Simulation summary

CH₂COH* on Ni(111) | rev-vdW-DF2 | shortest bond from adsorbate C to surface Ni 1.87 Å | shortest bond from adsorbate H to surface Ni 1.77 Å | longest C-H bond length within the adsorbate 1.15 Å | C-C bond length within the adsorbate 1.44 Å | C-O bond length within the adsorbate 1.35 Å | O-H bond length within the adsorbate 0.98 Å